First-principles data

harmonic transition-state theory on optB88-vdW//rev-vdW-DF2 predicts that the SiH3N(CH3)2* → N(CH3)2* + SiH3* step on Si-terminated tetragonal-phase MoSi2(112) at an Br pre-coverage of 6.5 nm⁻² (cell cross-section 1.24 nm^2) (remark: the same calculation in rev-vdW-DF2 missed its lab check on clean surfaces' barriers; the layer has a lower arrangement that the search missed; the barrier may be too high, as the path starts above the reactants' lowest state; the surface itself rearranges; may be too fast, as any rise to the separated fragments isn't counted) has a log10 of the reactive uptake coefficient at 300 °C, excluding site blocking by the layer of -17.7.
harmonic transition-state theory on rev-vdW-DF2 gives the reaction Ir(EtCp)(chd)* → Ir(cyclo[CH2CHCHCHCHCH])(EtCp)* + H* on Ir(211) precovered with 1.6 (EtCp) per nm² (1.82 nm² cell, chd: 1,3-cyclohexadiene) (remark: this method missed its lab check on clean surfaces' barriers; may be too fast, as any rise to the separated fragments isn't counted) a log10 of the reactive uptake coefficient at 300 °C, excluding site blocking by the layer of 0.0.
harmonic transition-state theory on optB88-vdW//rev-vdW-DF2 predicts that CH3CH2OH* → CH3CHOH* + H* on Ru(0001) precovered with 5.9 Cl/nm² (cell cross-section 1.02 nm^2) (remark: the same calculation in rev-vdW-DF2 missed its lab check on clean surfaces' barriers; any barrier to entering the layer is left out) has a log10 of the reactive uptake coefficient at 300 °C, excluding site blocking by the layer of -3.1.
harmonic transition-state theory on RPBE//rev-vdW-DF2 gives the reaction Al(CH3)2Cl* → Al(CH3)Cl* + CH3* on Al-terminated RuAl(100) precovered with 2.5 Me-amd per nm² (1.61 nm² cell, Me-amd: N,N'-dimethylacetamidinate) (remark: the layer rearranges into a higher form than its reference, and a lower one may exist; any barrier to entering the layer is left out; may be too fast, as any rise to the separated fragments isn't counted) a log10 of the reactive uptake coefficient at 300 °C, excluding site blocking by the layer of -19.3.
harmonic transition-state theory on optB88-vdW//rev-vdW-DF2 gives the reaction Ni(iPr-amd)2* → Ni(CH3CH(CH3)NC(CH3)NC(CH3)CH3)(iPr-amd)* + H* on Al/Ni-terminated NiAl(110) precovered with 0.6 iPr-amd per nm² (1.64 nm² cell, iPr-amd: N,N'-diisopropylacetamidinate) (remark: the same calculation in rev-vdW-DF2 missed its lab check on clean surfaces' barriers; any barrier to entering the layer is left out; may be too fast, as any rise to the separated fragments isn't counted) a log10 of the reactive uptake coefficient at 300 °C, excluding site blocking by the layer of -2.2.
harmonic transition-state theory on RPBE//rev-vdW-DF2 gives the dissociation of adsorbed Al(CH3)2Cl into adsorbed Al(CH3)Cl and CH3 on the Al-terminated θ-CuAl2(001) surface bearing 2.2 hfac per nm² (1.83 nm² cell, hfac: hexafluoroacetylacetonate) (remark: the layer has a lower arrangement that the search missed; counts from the reactant's rearranged layer; the top may be too high, as its layer is in a higher form than the reactant's; the search may have missed a lower arrangement of the layer; may be too fast, as any rise to the separated fragments isn't counted) a log10 of the reactive uptake coefficient at 300 °C, excluding site blocking by the layer of -20.7.
harmonic transition-state theory on optB88-vdW//rev-vdW-DF2 predicts that the reaction MoBr4* → MoBr3* + Br* on Mo(110) precovered with 10.7 H per nm² (1.12 nm² cell) (remark: the same calculation in rev-vdW-DF2 missed its lab check on clean surfaces' barriers; any barrier to entering the layer is left out; may be too fast, as any rise to the separated fragments isn't counted) has a log10 of the reactive uptake coefficient at 300 °C, excluding site blocking by the layer of 0.0.
harmonic transition-state theory on rev-vdW-DF2 gives adsorbed Si3H8 splitting into adsorbed SiH3SiH2 and adsorbed SiH3 on the Si-terminated (10-12) facet of TaSi2, precovered with 7.9 CH3 nm⁻² (cell cross-section 1.53 nm^2) (remark: this method missed its lab check on clean surfaces' barriers; the layer has a lower arrangement that the search missed; the surface itself rearranges; counts from the reactant's rearranged layer; the top may be too high, as its layer is in a higher form than the reactant's; any barrier to entering the layer is left out; further bonds break past the saddle) a log10 of the reactive uptake coefficient at 300 °C, excluding site blocking by the layer of -12.1.
harmonic transition-state theory on rev-vdW-DF2 predicts that Ni(PF3)4* → Ni(PF3)3* + PF3* on Ni-terminated δ-Ni2Si(100) (lattice parameters b < a < c) (remark: this method missed its lab check on barriers; the barrier may be too low, as DFT didn't follow the whole path; no saddle, as the path falls straight to the products; a reactant or product has no intact minimum) has a log10 of the reactive sticking probability at 300 °C of -1.1.
harmonic transition-state theory on rev-vdW-DF2 predicts that the reaction O2* → 2 O* on Rh(211) precovered with 1.7 (MeCp) per nm² (1.78 nm² cell) (remark: this method missed its lab check on clean surfaces' barriers; the layer has a lower arrangement that the search missed; counts from the reactant's rearranged layer; the top may be too high, as its layer is in a higher form than the reactant's; any barrier to entering the layer is left out) has a log10 of the reactive uptake coefficient at 300 °C, excluding site blocking by the layer of 0.0.
harmonic transition-state theory on optB88-vdW//rev-vdW-DF2 predicts that the reaction AlH3(N(CH3)3)* → AlH3* + N(CH3)3* on Al/Ir-terminated IrAl(110) precovered with 15.6 Ir per nm² (1.02 nm² cell) (remark: the same calculation in rev-vdW-DF2 missed its lab check on clean surfaces' barriers; no saddle, and the path may rise further; may be too fast, as any rise to the separated fragments isn't counted) has a log10 of the reactive sticking probability at 300 °C of 0.0.
harmonic transition-state theory on RPBE//rev-vdW-DF2 gives the reaction SiH4* → SiH3* + H* on Si-terminated NbSi2(10-12) precovered with 16.3 F per nm² (1.53 nm² cell) (remark: the layer has a lower arrangement that the search missed; the surface itself rearranges; the layer rearranges into a higher form than its reference, and a lower one may exist; may include a further rebuilding of the surface) a log10 of the reactive uptake coefficient at 300 °C, excluding site blocking by the layer of -22.9.
harmonic transition-state theory on RPBE//rev-vdW-DF2 predicts that dissociation of adsorbed SiH3N(CH3)2 into adsorbed N(CH3)2 and SiH3 on the Si-terminated (111) surface of C54 TiSi2 carrying 8.8 Br atoms per nm² (cell cross-section 1.36 nm^2) (remark: the layer has a lower arrangement that the search missed; the surface itself rearranges; the layer rearranges into a higher form than its reference, and a lower one may exist; the search may have missed a lower arrangement of the layer; may include a further rebuilding of the surface; the layer is metastable; only an estimate, as no saddle converged; may be too fast, as any rise to the separated fragments isn't counted) has a log10 of the reactive uptake coefficient at 300 °C, excluding site blocking by the layer of -40.1.
harmonic transition-state theory on RPBE//rev-vdW-DF2 predicts that the surface reaction SiH2Cl2_ad → SiHCl2_ad + H_ad on Si-terminated Mo3Si(110) in the presence of 8.9 coadsorbed Cl per nm² (cell cross-section 1.35 nm^2) (remark: the barrier may be too low, as DFT didn't follow the whole path) has a log10 of the reactive uptake coefficient at 300 °C, excluding site blocking by the layer of -32.7.
harmonic transition-state theory on optB88-vdW//rev-vdW-DF2 gives the reaction Co(iPr-dad)2* → Co(CH3CH(CH3)NCHCNCH(CH3)CH3)(iPr-dad)* + H* on Si-terminated CoSi2(111) precovered with 2.0 N(CH3)2 per nm² (1.49 nm² cell, iPr-dad: 1,4-diisopropyl-1,4-diazabutadiene) (remark: the same calculation in rev-vdW-DF2 missed its lab check on clean surfaces' barriers; the barrier may be too high, as the path starts above the reactants' lowest state; any barrier to entering the layer is left out; may be too fast, as any rise to the separated fragments isn't counted) a log10 of the reactive uptake coefficient at 300 °C, excluding site blocking by the layer of -2.7.
harmonic transition-state theory on r²SCAN+rVV10//rev-vdW-DF2 gives the reaction Rh(CH2CHCH2)(CO)2* → Rh(CH2CHCH2)(CO)* + CO* on Si-terminated MnP-type RhSi(011) (axes b < a < c) precovered with 7.6 I per nm² (cell cross-section 1.58 nm^2) (remark: the same calculation in rev-vdW-DF2 missed its lab check on clean surfaces' barriers; may be too fast, as any rise to the separated fragments isn't counted) a log10 of the reactive uptake coefficient at 300 °C, excluding site blocking by the layer of -8.2.
harmonic transition-state theory on r²SCAN+rVV10//rev-vdW-DF2 gives the reaction Ni(EtCp)2* → Ni(cyclo[C(CHCH3)CHCHCHCH])(EtCp)* + H* on Ni/Si-terminated NiSi(111) precovered with 3.9 I per nm² (cell cross-section 1.54 nm^2) (remark: the same calculation in rev-vdW-DF2 missed its lab check on clean surfaces' barriers; the layer rearranges into a higher form than its reference, and a lower one may exist; any barrier to entering the layer is left out; may be too fast, as any rise to the separated fragments isn't counted) a log10 of the reactive uptake coefficient at 300 °C, excluding site blocking by the layer of -1.5.
harmonic transition-state theory on optB88-vdW//rev-vdW-DF2 gives the reaction SiH2I2* → SiHI2* + H* on Si-terminated PtSi(011) (axes b < a < c) precovered with 6.3 I per nm² (1.58 nm² cell) (remark: the same calculation in rev-vdW-DF2 missed its lab check on clean surfaces' barriers) a log10 of the reactive uptake coefficient at 300 °C, excluding site blocking by the layer of -17.7.
harmonic transition-state theory on rev-vdW-DF2 predicts that WCl6* → WCl5* + Cl* on the Si-terminated tetragonal WSi2(112) surface with 3.2 N(CH3)2/nm² preadsorbed (cell cross-section 1.24 nm^2) (remark: this method missed its lab check on clean surfaces' barriers; any barrier to entering the layer is left out; may be too fast, as any rise to the separated fragments isn't counted) has a log10 of the reactive uptake coefficient at 300 °C, excluding site blocking by the layer of 0.0.
harmonic transition-state theory on r²SCAN+rVV10//rev-vdW-DF2 predicts that the reaction AlH3(N(CH3)3)* → AlH3* + N(CH3)3* on Al/Sc-terminated Al3Sc(111) precovered with 6.9 Cl per nm² (1.16 nm² cell) (remark: the same calculation in rev-vdW-DF2 missed its lab check on clean surfaces' barriers; only an estimate, as no saddle converged; may be too fast, as any rise to the separated fragments isn't counted) has a log10 of the reactive uptake coefficient at 300 °C, excluding site blocking by the layer of 0.0.
harmonic transition-state theory on r²SCAN+rVV10//rev-vdW-DF2 predicts that the decomposition of adsorbed Al(CH3)2Cl to adsorbed Al(CH3)Cl and CH3 over Al/Rh-terminated RhAl(110) with 15.8 preadsorbed rhodium atoms per square nanometer (cell cross-section 1.01 nm^2) (remark: the same calculation in rev-vdW-DF2 missed its lab check on clean surfaces' barriers; no saddle, as the path falls straight to the products; may be too fast, as any rise to the separated fragments isn't counted) has a log10 of the reactive sticking probability at 300 °C of 0.0.